DFT results

Compound, Space group, System, experimental value, Method, Result
ScNbO4, P-4m2, at 5 GPa, -, PBEsol, cell parameter a 3.453 Å; lattice parameter c 5.084 Å; ρ_calc 5.530 g/cm3; nearest-neighbor distance averaged over all atoms 1.996 Å; shortest O nearest-neighbour distance 1.960 Å; maximum first-shell O–neighbour separation r_max 2.031 Å
Ti4H5, P-42m, -, -, PBE, cell parameter a 4.241 Å; lattice parameter c 4.554 Å; ρ_calc 3.985 g/cm3; nearest-neighbor distance averaged over all atoms 1.883 Å; shortest Ti nearest-neighbour distance 1.873 Å; maximum first-shell Ti–neighbour separation r_max 1.924 Å
Ba5Ni2V3O14, P-3m1, -, -, PBE+U, cell parameter a 5.852 Å; lattice parameter c 12.13 Å
NbCrSi, P-62m, uniaxial [11-20] strain of +0.8%, "unstrained NbCrSi (Fe2P type, P-62m): a = 6.597, c = 3.354 Å, density 6.6 g/cm³ (direct density measurement)", PBE, cell parameter a 6.647 Å; lattice parameter c 3.304 Å; ρ_calc 6.786 g/cm3; nearest-neighbor distance averaged over all atoms 2.482 Å; shortest Cr nearest-neighbour distance 2.365 Å; maximum first-shell Cr–neighbour separation r_max 2.943 Å